DFT results

## bimolecular gas-phase exchange MoI₄ + SiH₂Cl₂ → MoClI₃ + SiH₂ClI
transition-state theory with Eckart tunneling on PBE0-D3(BJ)//ωB97X-D3(BJ) results
remark: not checked against measurements
log10 of the rate constant in cm³ molecule⁻¹ s⁻¹ (100 °C, high-pressure limit): -25.1
log10 of the rate constant in cm³ molecule⁻¹ s⁻¹ (200 °C, high-pressure limit): -22.9
log10 of the rate constant in cm³ molecule⁻¹ s⁻¹ (300 °C, high-pressure limit): -21.4
log10 of the rate constant in cm³ molecule⁻¹ s⁻¹ (400 °C, high-pressure limit): -20.3

## gaseous NbBr4, name: niobium tetrabromide
ωB97X-D3(BJ) results
zero-point energy: 0.097 eV
lowest harmonic wavenumber: 36 cm-1
highest harmonic wavenumber: 348 cm-1

## Pd3B [Pnma]
r2SCAN+rVV10//rev-vdW-DF2 results
remark: not checked against measurements; counts from a falsely ferromagnetic state of an element
harmonic enthalpy of formation at 298 K: -0.280 eV/atom

## hydrogenated amorphous silicon carbide (a-SiC:H, 42 at.% H, Si₄₀C₄₄H₆₀ cell), reaction Si-Si + H2O → Si-OH + H-Si of one molecule with one Si-Si bond, at one 2.39 Å bond picked for a low transition state, with the attacked Si bonded to 2 C and 2 Si, and the leaving Si to 1 H, 2 C and 1 Si at angles of 98°, 116° and 116° to the bond
rev-vdW-DF2 on r2SCAN+rVV10 geometries results
remark: the same calculation in r2SCAN+rVV10 missed its lab check on reaction energies; the glass is a bond-switching model
reaction energy (from the free gas and the empty glass, negative if favourable): -0.70 eV

## amorphous ternary oxide containing gallium and zinc in a mole ratio of 1 to 2, O atom (bonded to 1 Ga and 2 Zn; 3.55 Å from the defect) at an O vacancy holding one H (charge +1; as H on metal; the missing O was bonded to 2 Ga and 2 Zn; nearest metals Ga at 1.7 Å, Zn at 2.5 Å, Zn at 2.7 Å, Zn at 3.4 Å and Ga at 3.6 Å)
r²SCAN results
remark: not checked against measurements; a learned potential made the glass; includes a lasting rearrangement of the glass; without the cell's charged background, about 0.2 eV higher per unit of positive charge; with the core hole its sign may differ
initial-state O 1s binding-energy shift (relative to its element's mean in the defect-free film): -0.08 eV
initial-state O 1s binding-energy shift (relative to the same atom without the defect): 0.01 eV

## amorphous indium gallium zinc oxide (In:Ga:Zn = 3:1:2 in atomic ratio) with interstitial hydrogen, one H–Zn bond (1.71 Å) and one H–Ga bond (1.76 Å), first O neighbour of H at 2.55 Å, defect in the -1 charge state
r²SCAN results
remark: a learned potential made the glass; this method's wavenumbers just missed their lab check
highest harmonic wavenumber of H: 1350 cm-1
Bader charge of H: -0.49 e

## Al-doped Ge (Fd-3m, 2.0×10²⁰ cm⁻³, 0.463 at.% substitutional Al), periodic array of neutral dopants, at the undoped r2SCAN lattice, conduction band edge taken at L
r²SCAN results
remark: the same calculation in HSE06 missed its lab check
change from spin-orbit coupling in the optical effective mass (undoped host with as many holes in rigid bands): 19 %

## first transition state of Zr-O bond breaking in the aqueous etching of ZrO₂ by HCl (modeled with the Zr(OH)₂F-OZr(OH)₃ cluster), 3 further explicit waters, etchant at 1 mol/L, its parts already together, a path on which the metal first binds the new group; at this point: Zr-Cl forms
ωB97M-V/SMD//B3LYP-D4 results
Zr-O Wiberg bond order (bond to the leaving group): 0.51
intrinsic atomic orbital charge on the central Zr: 1.85 e
intrinsic atomic orbital charge on the leaving O: -0.82 e
Zr-Cl Wiberg bond order (forming bond): 0.14

## Cl⁻ + SiHFI⁺ ion-pair channel of gas-phase SiHFClI under electron impact
ωB97M-V//ωB97X-D3(BJ) results
remark: not checked against measurements
thermochemical threshold energy at 0 K: 8.88 eV

## binding of C₄H₅NO₄²⁻ to [Al(H₂O)₆]³⁺ in water to give [Al(C₄H₅NO₄)(H₂O)₃]⁺ and 3 H₂O, ligand, in any protonation state: iminodiacetate
ωB97M-V/C-PCM//B3LYP-D4 with no outer waters results
remark: the same calculation in ωB97M-V/SMD missed its lab check
log10 of the binding constant at 25 °C: 44.7

## H-covered Si(110), reaction BCl3(g) + H* → BCl2* + HCl(g) (exchange with a surface group; the two bonds swap partners) at a surface Si atom, 1.25 nm² cell
ωB97M-V//r2SCAN+rVV10 results
remark: not checked against measurements
adsorption energy before reaction (negative if bound): -0.33 eV
reaction energy (from the separated reactants to the separated products): 0.80 eV
reaction energy (from the separated reactants to the adsorbed products, before desorption): 0.65 eV
desorption energy of the gaseous product: 0.16 eV

## clean Si(001)-2×1, strained by +3.0% in its plane, reaction Sb (adatom) + Si (top layer) → Sb (top layer) + Si (adatom) (incorporation of an adatom), 2.51 nm² cell
r2SCAN+rVV10 results
remark: a bare dimer is flat rather than buckled in some state; on this stretched face a flat dimer may be lower
change in the cell's outward dipole (with Sb in the top layer, and the Si atom that it displaced as an adatom nearby, from the slab with Sb as an adatom): -0.04 e Å